Simulation summary

antiperovskite Co3SnC [Pm-3m] by r2SCAN => orbital-resolved DOS at EF for Co 3d (eV⁻¹ per Co atom) 0.48, orbital-resolved DOS at EF for Sn 5s (eV⁻¹ per Sn atom) 0.016, orbital-resolved DOS at EF for Sn 5p (eV⁻¹ per Sn atom) 0.041, orbital-resolved DOS at EF for C 2p (eV⁻¹ per C atom) 0.12
SrY2Pd3 [P4/mmm] by r2SCAN => orbital-resolved DOS at EF for Sr 4d (eV⁻¹ per Sr atom) 0.59, orbital-resolved DOS at EF for Y 4d (eV⁻¹ per Y atom) 0.72, orbital-resolved DOS at EF for Pd 4d (eV⁻¹ per Pd atom) 0.13
PuNi2Si2 [I4/mmm] by r2SCAN => orbital-resolved DOS at EF for Pu 6d (eV⁻¹ per Pu atom) 0.56, orbital-resolved DOS at EF for Pu 5f (eV⁻¹ per Pu atom) 1.70, orbital-resolved DOS at EF for Ni 3d (eV⁻¹ per Ni atom) 0.80, orbital-resolved DOS at EF for Si 3p (eV⁻¹ per Si atom) 0.37
MgIrPdGa [F-43m] by r2SCAN => orbital-resolved DOS at EF for Ir 5d (eV⁻¹ per Ir atom) 0.49, orbital-resolved DOS at EF for Pd 4d (eV⁻¹ per Pd atom) 0.33, orbital-resolved DOS at EF for Ga 4s (eV⁻¹ per Ga atom) 0.043, orbital-resolved DOS at EF for Ga 4p (eV⁻¹ per Ga atom) 0.29
Ca8Sn2Ge [C2/m] by r2SCAN => orbital-resolved DOS at EF for Ca 3d (eV⁻¹ per Ca atom) 0.46, orbital-resolved DOS at EF for Sn 5s (eV⁻¹ per Sn atom) 0.016, orbital-resolved DOS at EF for Sn 5p (eV⁻¹ per Sn atom) 0.22, orbital-resolved DOS at EF for Ge 4s (eV⁻¹ per Ge atom) 0.015, orbital-resolved DOS at EF for Ge 4p (eV⁻¹ per Ge atom) 0.24
Hf2ZrRu3 [P4/mmm] by r2SCAN => orbital-resolved DOS at EF for Hf 5d (eV⁻¹ per Hf atom) 0.17, orbital-resolved DOS at EF for Zr 4d (eV⁻¹ per Zr atom) 0.25, orbital-resolved DOS at EF for Ru 4d (eV⁻¹ per Ru atom) 0.12
YbB2O4 [Pbcn] by r2SCAN => orbital-resolved DOS at EF for Yb 5d (eV⁻¹ per Yb atom) 0.001, orbital-resolved DOS at EF for Yb 4f (eV⁻¹ per Yb atom) 0.63, orbital-resolved DOS at EF for B 2p (eV⁻¹ per B atom) 0.001, orbital-resolved DOS at EF for O 2p (eV⁻¹ per O atom) 0.001
YNiSi [I41md] by r2SCAN => orbital-resolved DOS at EF for Y 4d (eV⁻¹ per Y atom) 0.66, orbital-resolved DOS at EF for Ni 3d (eV⁻¹ per Ni atom) 0.53, orbital-resolved DOS at EF for Si 3p (eV⁻¹ per Si atom) 0.49
CoTa2S5 [Cmcm] by r²SCAN+rVV10 => orbital-resolved DOS at EF for Co 3d (eV⁻¹ per Co atom) 0.60, orbital-resolved DOS at EF for Ta 5d (eV⁻¹ per Ta atom) 0.078, orbital-resolved DOS at EF for S 3p (eV⁻¹ per S atom) 0.052
Sr5In4Al [P4/mmm] by r2SCAN => orbital-resolved DOS at EF for Sr 4d (eV⁻¹ per Sr atom) 0.37, orbital-resolved DOS at EF for In 5s (eV⁻¹ per In atom) 0.043, orbital-resolved DOS at EF for In 5p (eV⁻¹ per In atom) 0.57, orbital-resolved DOS at EF for Al 3p (eV⁻¹ per Al atom) 0.58
YMg9Cu3 [C2/m] by r2SCAN => orbital-resolved DOS at EF for Y 4d (eV⁻¹ per Y atom) 2.00, orbital-resolved DOS at EF for Cu 3d (eV⁻¹ per Cu atom) 0.083
Pd4Pt4Sn [I4/mmm] by r2SCAN => orbital-resolved DOS at EF for Pd 4d (eV⁻¹ per Pd atom) 0.90, orbital-resolved DOS at EF for Pt 5d (eV⁻¹ per Pt atom) 1.15, orbital-resolved DOS at EF for Sn 5s (eV⁻¹ per Sn atom) 0.17, orbital-resolved DOS at EF for Sn 5p (eV⁻¹ per Sn atom) 0.16
Ni4PdCu7 [P-1] by r2SCAN => orbital-resolved DOS at EF for Ni 3d (eV⁻¹ per Ni atom) 1.36, orbital-resolved DOS at EF for Pd 4d (eV⁻¹ per Pd atom) 0.33, orbital-resolved DOS at EF for Cu 3d (eV⁻¹ per Cu atom) 0.15
Y5Al3 [I4/mcm] by r2SCAN => orbital-resolved DOS at EF for Y 4d (eV⁻¹ per Y atom) 0.83, orbital-resolved DOS at EF for Al 3p (eV⁻¹ per Al atom) 0.31
Ba2Zn3Al4Sn [P-4m2] by r2SCAN => orbital-resolved DOS at EF for Ba 5d (eV⁻¹ per Ba atom) 0.48, orbital-resolved DOS at EF for Zn 3d (eV⁻¹ per Zn atom) 0.011, orbital-resolved DOS at EF for Al 3p (eV⁻¹ per Al atom) 0.43, orbital-resolved DOS at EF for Sn 5s (eV⁻¹ per Sn atom) 0.041, orbital-resolved DOS at EF for Sn 5p (eV⁻¹ per Sn atom) 0.25
MnAmI6 [C2/m] by r²SCAN+U+rVV10 => orbital-resolved DOS at EF for Mn 3d (eV⁻¹ per Mn atom) 0.13, orbital-resolved DOS at EF for Am 6d (eV⁻¹ per Am atom) 0.019, orbital-resolved DOS at EF for Am 5f (eV⁻¹ per Am atom) 0.36, orbital-resolved DOS at EF for I 5p (eV⁻¹ per I atom) 0.42